Calculated properties

When the gas-phase dissociative electron attachment e⁻ + SiF3(OEt) → SiF3 + OEt⁻ is calculated with B2GP-PLYP-D3(BJ)//ωB97X-D3(BJ) (remark: not checked against measurements), the thermochemical threshold energy at 0 K is 3.78 eV.